Computed values

Calculations on MgGeO₃ (space group C2/m, No. 12) (+1.5% uniaxial strain parallel to [100]) with DFT-PBE yield a unit-cell parameter a of 13.07 Å, a unit-cell parameter b of 3.057 Å, a lattice constant c of 5.827 Å, a ρ of 4.218 g/cm^3, an average nearest-neighbor distance of 1.820 Å and a d_min(Ge–first shell) of 1.733 Å. In the lab, unstrained MgGeO3 (ilmenite, R-3) shows a density of 4.97 g/cm³.

With WC, we obtain for an isolated sheet of GeSnSe₄ an E_vac − E_VBM of 5.91 eV.